Relaxed structures from a DFT study of Ir on Zn's site in MgZnSe2 (P-4m2)

They can include metastable forms and reference structures, such as a clean host or a free molecule. Learned potentials proposed many of the starting structures, and made any amorphous part.

A periodic cell (IrMg12Se24Zn11, charge -2, net moment 1 μB), relaxed in HSE06 with forces of up to 0.22 eV/Å left:
48
Lattice="-4.0806 -8.1612 -5.8158 4.0806 -8.1612 5.8158 -8.1612 4.0806 5.8158" pbc="T T T"
Mg -4.115 -8.175 -5.738
Zn -2 -10.213 -2.754
Zn -6.265 -6.126 -2.77
Se -2.04 -4.191 -1.763
Se -2.024 -8.07 -1.649
Se -6.128 -8.225 -1.455
Se -6.196 -4.054 -1.462
Se -1.837 -12.262 -1.404
Mg -3.997 -4.093 -0.152
Mg -3.959 -8.186 -0.071
Mg -0.08 -8.187 -0.071
Mg -0.117 -4.138 -0.092
Mg -3.948 -12.28 0.002
Mg -8.157 -8.162 0.074
Mg -8.256 -3.998 0.084
Se -4.013 -6.099 1.435
Se -4.087 -10.219 1.504
Se -0.047 -10.155 1.544
Se -8.181 -6.091 1.514
Se 0.01 -6.144 1.507
Se -3.976 -2.093 1.502
Se 0.082 -2.128 1.508
Se -0.303 -14.357 1.561
Se -7.837 -2.05 1.564
Ir -10.199 -1.639 1.939
Zn -6.075 -6.031 2.778
Zn -6.135 -10.18 2.882
Zn -2.024 -6.197 2.93
Zn -1.94 -2.065 2.889
Zn 1.973 -10.179 2.966
Zn -2.077 -10.146 2.962
Zn 2.019 -6.08 2.987
Zn -5.932 -2.038 3.022
Se -6.135 -8.068 4.107
Se -6.179 -12.203 4.318
Se -6.067 -4.11 4.343
Se -1.952 -4.112 4.305
Se -2.242 -8.149 4.406
Se 1.979 -8.144 4.357
Se -6.106 0.022 4.364
Mg -0.121 -8.184 5.825
Mg -4.007 -4.11 5.819
Mg -7.731 -8.271 6.104
Mg -4.532 -8.255 6.077
Se -4.121 -2.074 7.347
Se -4.136 -6.078 7.383
Se -0.092 -6.142 7.376
Zn -2.117 -6.107 8.758

A periodic cell (IrMg12Se24Zn11, charge -3), relaxed in HSE06 with forces of up to 0.20 eV/Å left:
48
Lattice="-4.0806 -8.1612 -5.8158 4.0806 -8.1612 5.8158 -8.1612 4.0806 5.8158" pbc="T T T"
Mg -4.023 -8.161 -5.682
Zn -6.088 -6.118 -2.981
Ir -2.094 -6.14 -1.768
Se -2.097 -8.591 -1.659
Se -2.064 -3.689 -1.675
Se -6.068 -8.188 -1.59
Se -1.974 -12.212 -1.46
Se -6.093 -4.087 -1.533
Mg -0.25 -4.594 -0.295
Mg -3.87 -7.667 -0.242
Mg -0.321 -7.662 -0.241
Mg -3.851 -4.548 -0.234
Mg -4.037 -12.129 0.05
Mg -8.079 -4 0.081
Mg -0.008 -12.248 0.191
Se -0.088 -9.948 1.327
Se -0.027 -2.303 1.264
Se -4.022 -2.235 1.409
Se -4.057 -10.013 1.471
Se -8.071 -6.183 1.452
Se 0.105 -14.299 1.665
Se -8.239 -2.075 1.697
Se -4.157 -6.113 1.782
Se 0.085 -6.11 1.761
Zn -10.253 -6.331 2.613
Zn -6.061 -2.08 2.773
Zn -1.968 -2.066 2.772
Zn -6.022 -10.179 2.925
Zn -2.01 -10.186 2.868
Zn -2.024 -6.129 3.013
Zn -6.2 -6.114 3.105
Zn 2.125 -6.114 3.072
Se -6.073 -12.231 4.347
Se -1.998 -4.021 4.331
Se -6.118 -0.064 4.281
Se -6.143 -8.197 4.435
Se -2.034 -8.197 4.386
Se 2.126 -8.181 4.351
Se -6.192 -4.006 4.38
Mg -4.021 -0.049 5.737
Mg -4.08 -4.019 5.788
Mg 0.053 -8.257 5.85
Mg -4.069 -8.268 5.957
Se -4.024 -6.065 7.28
Se -0.026 -6.117 7.302
Se -4.039 -2.021 7.384
Zn -6.209 -5.915 8.458
Zn -2.034 -6.133 8.78

A periodic cell (IrMg12Se24Zn11, charge +3), relaxed in DD-RSH-CAM with forces of up to 0.11 eV/Å left:
48
Lattice="-4.0806 -8.1612 -5.8158 4.0806 -8.1612 5.8158 -8.1612 4.0806 5.8158" pbc="T T T"
Ir -2.053 -6.12 -2.89
Zn -6.258 -6.106 -2.736
Se -2.069 -8.076 -1.625
Se -2.049 -4.166 -1.616
Se -2.035 -12.236 -1.474
Se -6.139 -8.195 -1.519
Se -6.131 -4.027 -1.472
Mg -8.197 -4.159 -0.028
Mg -4.202 -8.14 0.062
Mg -4.173 -4.131 0.08
Se -4.055 -10.191 1.481
Se -0.04 -10.185 1.513
Se -8.137 -6.126 1.515
Se -4.056 -6.14 1.541
Se -4.118 -2.058 1.494
Se -0.067 -2.064 1.493
Se 0.091 -14.275 1.623
Se -0.018 -6.132 1.562
Se -8.273 -2.03 1.641
Zn -10.216 -6.297 2.747
Zn -6.114 -10.195 2.849
Zn -2.08 -10.158 2.925
Zn -6.099 -6.148 2.918
Zn -2.095 -2.091 2.93
Zn -2.047 -6.139 2.979
Zn -5.98 -2.052 3.083
Se -6.098 -12.211 4.283
Se -6.111 -8.19 4.293
Se -6.129 -4.122 4.327
Se -2.054 -4.092 4.325
Se -6.112 0.032 4.31
Se -2.047 -8.183 4.368
Se 2.044 -8.168 4.359
Mg -0.01 -8.157 5.847
Mg -8.117 -8.057 5.757
Mg -4.112 -8.052 5.776
Mg -4.072 -4.071 5.83
Mg -0.022 -4.063 5.812
Mg -4.078 -0.021 5.837
Mg -8.105 3.984 5.755
Mg -8.093 -4.04 5.872
Mg -8.069 -0.059 5.871
Se -4.034 -6.11 7.348
Se 0.063 -6.101 7.312
Se -4.095 -2.045 7.331
Zn -6.109 -5.946 8.578
Zn -1.976 -6.094 8.72
Zn -6.104 -2.046 8.731

A periodic cell (IrMg12Se24Zn11, charge +2, net moment 1 μB), relaxed in DD-RSH-CAM:
48
Lattice="-4.0806 -8.1612 -5.8158 4.0806 -8.1612 5.8158 -8.1612 4.0806 5.8158" pbc="T T T"
Zn -6.306 -6.102 -2.77
Se -2.046 -8.033 -1.671
Se -2.058 -4.206 -1.662
Se -2.037 -12.22 -1.505
Se -6.139 -8.193 -1.528
Se -6.158 -4.021 -1.488
Mg -4.089 -12.218 -0.008
Mg -8.137 -8.185 0.033
Mg -4.138 -8.123 -0.016
Mg -8.176 -4.107 0.028
Mg -4.14 -4.143 0.002
Se -4.038 -2.072 1.447
Se -0.026 -2.073 1.445
Se -4.068 -10.165 1.463
Se -0.053 -10.161 1.464
Se -8.107 -6.129 1.519
Se -4.056 -6.138 1.512
Se -0.007 -6.125 1.513
Se -0.077 -14.263 1.634
Se -8.095 -2.035 1.673
Zn -10.198 -6.222 2.76
Ir -10.213 -2.035 2.756
Zn -6.097 -10.189 2.887
Zn -2.077 -10.155 2.899
Zn -6.074 -6.157 2.936
Zn -2.034 -6.128 2.936
Zn -2.033 -2.078 2.897
Zn -5.906 -2.058 3.029
Se -6.105 -12.201 4.336
Se -6.097 -8.19 4.343
Se -2.048 -8.166 4.338
Se 2.032 -8.174 4.322
Se -6.073 -4.115 4.325
Se -2.032 -4.085 4.304
Se -6.075 0.014 4.313
Mg -8.149 -8.108 5.788
Mg -4.073 -8.114 5.831
Mg -0.011 -8.15 5.827
Mg -4.036 -4.079 5.84
Mg -8.108 -4.025 5.787
Mg -8.109 -0.063 5.785
Mg -8.153 4.054 5.792
Se -0.016 -6.098 7.31
Se -4.072 -2.05 7.346
Se -4.053 -6.115 7.353
Zn -6.144 -6.015 8.59
Zn -6.113 -2.04 8.712
Zn -2.02 -6.088 8.758

A periodic cell (IrMg12Se24Zn11, charge +1, net moment 2 μB), relaxed in DD-RSH-CAM:
48
Lattice="-4.0806 -8.1612 -5.8158 4.0806 -8.1612 5.8158 -8.1612 4.0806 5.8158" pbc="T T T"
Mg -4.08 -8.152 -5.777
Ir -2.056 -6.116 -2.915
Zn -6.264 -6.102 -2.795
Se -2.057 -8.214 -1.688
Se -2.07 -4.027 -1.678
Se -2.028 -12.272 -1.484
Se -6.135 -8.196 -1.523
Se -6.178 -4.03 -1.468
Mg -4.091 -8.161 -0.05
Mg -4.087 -12.23 0
Mg 0.015 -12.223 0.031
Mg -8.139 -8.191 0.02
Mg -4.101 -4.109 -0.041
Mg -8.186 -4.077 0.083
Se -0.014 -2.09 1.446
Se -4.085 -10.178 1.483
Se -0.054 -10.148 1.47
Se -8.109 -6.152 1.513
Se -4.054 -6.139 1.466
Se -0.017 -6.133 1.461
Se -4.05 -2.064 1.459
Se -0.065 -14.263 1.66
Se -8.119 -2.027 1.677
Zn -10.195 -6.271 2.797
Zn -6.11 -10.192 2.919
Zn -2.075 -10.169 2.911
Zn -6.067 -6.157 2.917
Zn -2.035 -6.136 2.902
Zn -2.025 -2.07 2.884
Zn -5.971 -2.053 2.99
Se -2.068 -8.158 4.34
Se 2.035 -8.124 4.343
Se -6.075 -4.114 4.314
Se -2.024 -4.093 4.288
Se -6.087 0.009 4.32
Se -6.118 -12.205 4.366
Se -6.103 -8.177 4.356
Mg -8.162 -4.059 5.732
Mg -8.172 -0.04 5.738
Mg -0.021 -8.145 5.829
Mg -4.037 -4.074 5.82
Mg -4.084 -8.14 5.88
Se -4.061 -6.088 7.347
Se -0.031 -6.101 7.331
Se -4.072 -2.054 7.343
Zn -6.149 -5.965 8.624
Zn -6.134 -2.042 8.698
Zn -2.041 -6.085 8.774

A periodic cell (IrMg12Se24Zn11, net moment 3 μB), relaxed in DD-RSH-CAM with forces of up to 0.12 eV/Å left:
48
Lattice="-4.0806 -8.1612 -5.8158 4.0806 -8.1612 5.8158 -8.1612 4.0806 5.8158" pbc="T T T"
Zn -6.136 -6.12 -2.91
Ir -2.044 -6.118 -2.906
Se -2.039 -12.244 -1.508
Se -6.121 -8.162 -1.51
Se -2.041 -8.178 -1.505
Se -6.128 -4.082 -1.508
Se -2.045 -4.061 -1.504
Mg -4.079 -12.24 -0.001
Mg -8.157 -8.163 0
Mg -4.085 -8.16 -0.004
Mg -8.164 -4.082 0.006
Mg -4.089 -4.082 -0.003
Mg -0.003 -0.001 0.002
Se -0.02 -14.279 1.501
Se -4.087 -10.2 1.505
Se -0.005 -10.197 1.502
Se -8.154 -6.123 1.507
Se -4.078 -6.122 1.499
Se 0.001 -6.12 1.497
Se -8.142 -2.039 1.508
Se -4.073 -2.042 1.504
Se 0.008 -2.042 1.5
Zn -6.122 -10.203 2.915
Zn -2.046 -10.199 2.907
Zn 2.031 -10.187 2.904
Zn -10.197 -6.131 2.901
Zn -6.113 -6.121 2.909
Zn -2.036 -6.121 2.902
Zn 2.039 -6.12 2.907
Zn -6.104 -2.038 2.913
Zn -2.03 -2.042 2.902
Se -6.124 -12.241 4.32
Se -6.119 -8.16 4.315
Se -2.046 -8.158 4.309
Se 2.036 -8.155 4.311
Se -6.116 -4.08 4.311
Se -2.037 -4.081 4.306
Se -6.121 0.001 4.315
Mg -8.159 -8.155 5.816
Mg -4.083 -8.156 5.823
Mg -0.005 -8.161 5.817
Mg -8.158 -4.077 5.81
Mg -4.074 -4.08 5.816
Mg -8.163 -0.001 5.811
Se -4.087 -6.116 7.325
Se -0.016 -6.119 7.322
Se -4.08 -2.04 7.323
Zn -2.049 -6.118 8.731

A periodic cell (IrMg12Se24Zn11, charge -1, net moment 2 μB), relaxed in DD-RSH-CAM with forces of up to 0.14 eV/Å left:
48
Lattice="-4.0806 -8.1612 -5.8158 4.0806 -8.1612 5.8158 -8.1612 4.0806 5.8158" pbc="T T T"
Mg -4.121 -8.132 -5.759
Zn -2.027 -10.158 -2.864
Zn -6.272 -6.114 -2.845
Se -2.036 -8.053 -1.637
Se -2.061 -4.186 -1.634
Se -2.033 -12.238 -1.51
Se -6.134 -8.183 -1.479
Se -6.174 -4.064 -1.477
Mg -4.008 -8.138 -0.078
Mg -4.04 -4.106 -0.083
Mg -0.078 -4.102 -0.084
Mg -4.059 -12.242 0.012
Mg -0.012 -12.264 0.053
Mg -8.146 -8.159 0.06
Mg -8.178 -4.03 0.101
Se -0.248 -14.277 1.526
Se -4.095 -10.173 1.487
Se -0.031 -10.166 1.482
Se -8.129 -6.118 1.547
Se -4.068 -6.123 1.486
Se 0.007 -6.122 1.47
Se -3.981 -2.072 1.479
Se 0.05 -2.076 1.472
Se -7.931 -2.02 1.566
Ir -10.219 -2.034 2.449
Zn -6.105 -10.196 2.945
Zn -2.057 -10.201 2.906
Zn -6.077 -6.125 2.931
Zn -2.02 -6.122 2.885
Zn 2.021 -6.127 2.917
Zn -1.96 -2.039 2.892
Zn 1.977 -10.244 2.953
Zn -5.952 -2.046 2.962
Se 2.017 -8.167 4.313
Se -2.054 -8.147 4.307
Se -2.016 -4.084 4.311
Se -6.136 -12.222 4.377
Se -6.11 -8.164 4.363
Se -6.072 -4.095 4.352
Se -6.093 0.002 4.363
Mg -8.218 -4.065 5.732
Mg -0.016 -8.164 5.829
Mg -4.066 -8.184 5.887
Mg -4.039 -4.096 5.852
Se -0.115 -6.118 7.34
Se -4.124 -6.117 7.362
Se -4.069 -2.053 7.359
Zn -2.113 -6.113 8.788

A periodic cell (IrMg12Se24Zn11, charge -2, net moment 1 μB), relaxed in DD-RSH-CAM:
48
Lattice="-4.0806 -8.1612 -5.8158 4.0806 -8.1612 5.8158 -8.1612 4.0806 5.8158" pbc="T T T"
Zn -1.999 -10.21 -2.763
Zn -6.264 -6.13 -2.773
Se -2.039 -4.183 -1.725
Se -2.025 -8.071 -1.626
Se -6.184 -4.057 -1.455
Se -1.852 -12.261 -1.393
Se -6.133 -8.225 -1.441
Mg -3.967 -8.182 -0.069
Mg -0.073 -8.182 -0.069
Mg -3.998 -4.093 -0.141
Mg -0.109 -4.141 -0.086
Mg -3.953 -12.28 0.007
Mg -8.157 -8.165 0.073
Mg -8.237 -4.005 0.073
Mg -0.047 -0.019 0.071
Se -4.018 -6.1 1.427
Se -0.31 -14.358 1.539
Se -4.086 -10.217 1.488
Se -0.048 -10.156 1.531
Se -8.177 -6.093 1.496
Se 0.008 -6.145 1.505
Se -7.833 -2.054 1.541
Se -3.978 -2.091 1.489
Se 0.074 -2.129 1.496
Ir -10.2 -1.624 1.935
Zn -6.077 -6.029 2.783
Zn -6.131 -10.182 2.884
Zn -2.03 -6.192 2.933
Zn -1.946 -2.065 2.893
Zn 1.976 -10.185 2.964
Zn -2.078 -10.149 2.961
Zn 2.024 -6.083 2.983
Zn -5.936 -2.036 3.018
Se -6.132 -8.07 4.122
Se -6.176 -12.201 4.338
Se -1.953 -4.109 4.322
Se -2.233 -8.149 4.415
Se 1.966 -8.146 4.369
Se -6.064 -4.107 4.354
Se -6.102 0.023 4.374
Mg -0.124 -8.182 5.831
Mg -4.008 -4.111 5.819
Mg -7.744 -8.271 6.095
Mg -4.52 -8.255 6.072
Se -4.113 -2.077 7.33
Se -4.131 -6.081 7.367
Se -0.09 -6.141 7.363
Zn -2.114 -6.106 8.762

A periodic cell (IrMg12Se24Zn11, charge -3), relaxed in DD-RSH-CAM:
48
Lattice="-4.0806 -8.1612 -5.8158 4.0806 -8.1612 5.8158 -8.1612 4.0806 5.8158" pbc="T T T"
Mg -4.018 -8.159 -5.69
Zn -6.088 -6.121 -2.979
Se -2.099 -8.595 -1.656
Ir -2.096 -6.141 -1.736
Se -2.068 -3.688 -1.675
Se -6.068 -8.187 -1.572
Se -6.089 -4.09 -1.522
Se -1.978 -12.22 -1.442
Mg -0.253 -4.582 -0.298
Mg -3.867 -7.677 -0.238
Mg -0.323 -7.673 -0.242
Mg -3.849 -4.539 -0.23
Mg -4.04 -12.13 0.052
Mg -8.078 -4.002 0.075
Mg -0.003 -12.249 0.187
Se -0.085 -9.957 1.323
Se -0.027 -2.292 1.257
Se -8.074 -6.183 1.433
Se -4.02 -2.226 1.401
Se -4.056 -10.019 1.463
Se 0.105 -14.3 1.647
Se 0.08 -6.109 1.738
Se -8.241 -2.077 1.675
Se -4.157 -6.113 1.768
Zn -10.251 -6.341 2.618
Zn -6.065 -2.083 2.773
Zn -1.965 -2.064 2.781
Zn -6.022 -10.176 2.926
Zn -2.008 -10.186 2.873
Zn -2.024 -6.126 3.014
Zn -6.21 -6.107 3.101
Zn 2.124 -6.114 3.065
Se -2.001 -4.021 4.35
Se -6.115 -0.071 4.294
Se -6.067 -12.234 4.352
Se -6.138 -8.19 4.441
Se -2.033 -8.195 4.398
Se 2.122 -8.174 4.367
Se -6.189 -4.003 4.396
Mg -4.022 -0.051 5.737
Mg -4.081 -4.016 5.79
Mg 0.052 -8.255 5.851
Mg -4.069 -8.269 5.953
Se -4.021 -6.065 7.259
Se -0.027 -6.117 7.29
Se -4.037 -2.019 7.37
Zn -6.202 -5.906 8.46
Zn -2.038 -6.139 8.779
